First-principles data

AlAsZr4 (P4/mcc, #124)
functional: GGA-PBEsol
DOS within ~0.4 eV of EF: 0.658 states/eV per atom

As2Mo3P6W (Cm, #8), neutral As-on-Mo antisite (site 3 of 3), 36-atom cell
functional: r2SCAN-L
DOS within ~0.4 eV of EF: 0.237 states/eV per atom

Sr2Au4ZnGe3 (P-4m2)
functional: GAM
DOS within ~0.4 eV of EF: 0.411 states/eV per atom

GeNi3PdSi3 (R3, #146), neutral vacant Ni site, 32-atom cell
functional: r²SCAN
remark: doubtful: the average over energy may be far from the value at the Fermi level itself, and can even change the other way
DOS within ~0.4 eV of EF: 0.366 states/eV per atom

C4Nb4Ti (I4/m, #87)
functional: GGA-PBEsol
DOS within ~0.4 eV of EF: 0.432 states/eV per atom

Al4CoNi2Pt (P4mm, #99), Mn at the Co position, 1 in 4
functional: MS-B86bl
DOS within ~0.4 eV of EF: 0.410 states/eV per atom
spin polarization ratio near the Fermi energy: 5.76 %

As3Ca2Ni4P (C222, #21)
functional: HSE06
DOS within ~0.4 eV of EF: 0.423 states/eV per atom

Hf2ZrAl (P4/mmm), neutral Hf-on-Zr antisite, 32-atom cell
functional: vdW-DF-cx
DOS within ~0.4 eV of EF: 0.802 states/eV per atom